DFT results

A neutral C interstitial in CoNi7 (space group P-6m2) (24-atom cell, Ni-rich) was studied in HSE06 (remark: doubtful: it includes the strain energy of another functional's geometry), where its formation enthalpy equals -0.42 eV. The (001) surface plane of intermetallic TaPd3 (space group P21/m, monoclinic) (9.0-Å-thick slab) was studied in r2SCAN, where its surface energy per unit area equals 1.97 J/m^2. The (001) surface plane of intermetallic Zr2Ni7 (space group C2/m, monoclinic) (6.0-Å-thick slab) was studied in HSE06 (remark: doubtful: it includes the strain energy of another functional's geometry), where its surface energy per unit area equals 2.32 J/m^2. The (001) surface plane of intermetallic CrCo4 (space group I4/m, tetragonal) (3.4-Å-thick slab) was studied in r2SCAN (remark: doubtful: the cells may be in different spin or electronic states, so their differences needn't come from the stated change), where its workfunction equals 4.31 eV. intermetallic Sc3Co2Al4 (space group P-6, hexagonal) was studied in r2SCAN, where its electronic density of states near the Fermi level (within about 0.4 eV) equals 0.462 states/eV per atom, its spin polarisation of the electronic states near the Fermi level equals -5.22 % and its highest spin magnetic moment among all atomic sites equals 0.749 μ_B. Within r2SCAN, Ni substituting for Zn in chalcopyrite ZnSiAs2 (space group I-42d) (1 in 8) is found to have a lattice parameter a of 5.594 Å, a unit-cell parameter c of 10.88 Å, a mean distance between the dopant and its 4 nearest neighbours of 2.335 Å and a change in average atomic volume of -0.950 %. Within r2SCAN, Sn6Te4Se (space group C2, monoclinic) is found to have a calculated energy band gap of 0.00 eV. The Fe_Sb defect (site 2 of 4) in Sb4Te3 (space group R-3m, rhombohedral) (substituted fraction x = 1/32) was studied in HISS (remark: doubtful: the moment doesn't fit the electron count, so bands are partly filled on this k-mesh), where its calculated E_LUMO − E_HOMO equals 0.000 eV, its total spin magnetic moment of the cell equals 4.5 μ_B and its highest spin magnetic moment among all atomic sites equals 3.649 μ_B. silver fluoride (space group P63/mmc, hexagonal) was studied in PBEsol, where its electronic density of states near the Fermi level (within about 0.4 eV) equals 0.534 states/eV per atom. Within MACE-MPA-0 (machine-learned potential), the (010) surface plane of Ca2Mn2P2N (space group C2/m, monoclinic) (3.7-Å-thick slab) is found to have a surface energy per unit area of 1.32 J/m^2. Within HSE06, the (001) surface plane of intermetallic In3SnBi (space group C2/m, monoclinic) (10.6-Å-thick slab) is found to have a calculated energy band gap of 0.00 eV. Within optB88-vdW, the neutral V_Pt defect in intermetallic RuPtNi2Al4 (space group P4mm, tetragonal) (32-atom supercell) is found to have an electronic density of states near the Fermi level (within about 0.4 eV) of 0.405 states/eV per atom.